Crystal  Symmetry  Case  Method  Remark  Result
periodic bulk crystal of ZrF4  C2/c  etch reaction ZrF4(s) + 3 CH3COOH(g) → ZrF(CH3COO)3(g) + 3 HF(g)  rev-vdW-DF2//r2SCAN+rVV10  only r2SCAN+rVV10 has a lab check's verdict  energy change of the overall reaction per etched atom 2.31 eV
V_O with NH added near the interface of m-HfO2(001) on a-SiO2  -  located in the monoclinic-phase HfO2, 0.7 Å off interface #1  hybrid DFT (HSE06)  one site in one model; this method missed its lab check  height of the +2/0 charge-state transition level above the valence band maximum of monoclinic HfO2 2.18 eV
In-P bond breaking by H2O in the water-solvated In(OH)2(H2O)-PH2 cluster model of InP  -  neat H₂O, hydrolytic route, 4 added explicit H₂O  ωB97M-V/SMD//B3LYP-D4  this method missed its lab check; the metal has fewer neighbors than in many solids, so may react far more easily than its film; the metal may hold too few waters; ωB97M-V's barriers on metals are below measured ones  in vacuo electronic energy contribution to the free energy of activation at 25 °C 132.0 kJ/mol; continuum solvation term of the activation Gibbs energy ΔG‡ at 25 °C -21.9 kJ/mol; ZPE correction to the activation free energy at 25 °C -13.9 kJ/mol; thermal enthalpy contribution to ΔG‡ at 25 °C -3.2 kJ/mol; activation entropy term −TΔS‡ at 25 °C 6.7 kJ/mol
hydroxylated α-cristobalite SiO2(101) (single silanols, 4.9 OH/nm²)  -  band of the C-C stretch of CH bonded to two C and Hf (the lower in wavenumber of 2 such; one mode per cell) at the reacting site before the step O-Hf(C5H5)(NMe2)(OH)* + H2O → O-Hf(C5H5)(OH)2* + HNMe2 (earlier: HfCp(NMe2)3 binds at O-H and loses NMe2 as HNMe2, then H2O replaces the grafted group's NMe2 with OH, releasing HNMe2), in-plane cell area of 1.6 nm²  rev-vdW-DF2  not checked against measurements  infrared intensity I_⊥ (per cell, field perpendicular to the surface plane) 0.1 km/mol
bixbyite In2O3  Ia-3  Ni on In's site, S6-symmetric In site, charge +1  HSE06 (partly with r2SCAN force constants) + T-matrix  not checked against measurements; the defect's scattering is probably a little low; a charged defect's resonance can depend on the cell's size; the change in the bonds probably reaches beyond the atoms calculated  lowest-lying phonon scattering resonance frequency, phase-shift derived, sharp or broad 4.8 THz
MgO:Be (rock salt, 2 Be_Mg in 16 f.u.)  -  one quasi-random supercell, film orientation: (001), biaxial strain: +1%, space group: P1, pseudocubic axes: a ≤ b  r2SCAN+rVV10  this method missed its lab check; r2SCAN+rVV10 missed a lab check of how strain shifts anatase's soft mode  proportion of the ionic dielectric response along a arising from the soft phonon 0.19
MoSi2 (molybdenum disilicide)  I4/mmm, tetragonal  brittle cleavage along a (001) sheet of In solutes occupying Si lattice sites, C11b structure with 2.44 In atoms per nm² (equivalently 1 per 4 2D primitive cells), neutral cell, separation between planes 1.33 Å apart, both cleavage faces terminated by Si  RPBE on rescaled r2SCAN geometries  not checked against measurements; may be of another magnetic state  change in relaxed work of separation per In atom (bulk-to-surface segregation energy, negative if embrittling) -2.57 eV; change in relaxed work of separation ΔW_sep/W_sep,0 relative to the pure crystal -22.7 %; energy per unit cross-sectional area to cleave into two relaxed surfaces 3.36 J m-2
Si (silicon)  -  gallium–gold complex (Ga_Si–Au_Si), charge -1, spin 1/2, about Cs symmetry, nucleus: Ga with 3 Si at 2.39 Å and 1 Au at 2.65 Å, part of the defect, 3.89 Å from the atom with the most spin  r2SCAN on HSE06 geometries  the isotropic part lacks core polarization; in a test radical the isotropic part was over 25% off the all-electron value  gallium-69 contact hyperfine constant -19.8 MHz; ⁶⁹Ga anisotropic hyperfine parameter b (A∥ = a + 2b) -3.31 MHz
clean, distorted cubic TaN(100) surface  -  surface Ta atom (bonded to 5 N, and to O of the adsorbate; 0.4 Å below the adsorbate-free surface's top heavy atom) beside intact adsorbed OH, 0.65 nm⁻² coverage  PBEsol ΔSCF on r2SCAN+rVV10 geometries  its lab check passed, but had no case like this; the thin slab distorts; the surface is metastable, as it has a lower form; the slab is probably too thin, so it may be 0.4 eV off  ΔBE(Ta 4f7/2) vs. the substrate peak 0.16 eV
β-Si3N4(0001) with 6.0 NH2/nm² and 6.0 NH/nm²  -  band of the symmetric N-H stretch of weakly hydrogen-bonded NH2 bonded to Si (2 modes per cell) at the reacting site after the step Ru(dmbd)(CO)3 → Ru(dmbd)(CO)2* + CO (dmbd = 2,3-dimethylbutadiene), in-plane cell area of 1.5 nm²  r2SCAN+rVV10  the product may have lower forms  mean internuclear distance r of the bonds taking part in the stretch 1.010 Å; bond-parallel Cartesian force constant k_∥ between the two bonded atoms 42.2 eV/Å²; H-bond length, H to C or N 2.36 Å
interphase-boundary diffusion of Pb along coincidence-matched Rh(111)/Al-terminated α-Al2O3(0001)  -  surface cell ratio 3:1, misorientation 30°, ε1 = -2.2% and ε2 = -2.2% in Al2O3  DFT (r2SCAN)  this method missed its lab check; an idealized interface; the cell's two interfaces act on each other across the thin layer  energy of substitutional Pb above the most favourable Pb configuration there 0.00 eV; energy of the Pb_Rh–V_Rh pair relative to the most stable Pb state there 0.39 eV
antiparallel bilayer of GaSe-type AlSe on PtSe2 sliding from AbC AccA to AbC BaaB stacking  -  stacking listed bottom to top, anions in uppercase, layers strained to a common in-plane lattice constant  optB86b-vdW  not checked against measurements  a 3.730 Å; change in the electrostatic potential offset (upper vacuum plateau minus lower) -85.9 mV; switchable 2D polarisation (half the magnitude of the change in vertical dipole per unit area) 0.380 pC/m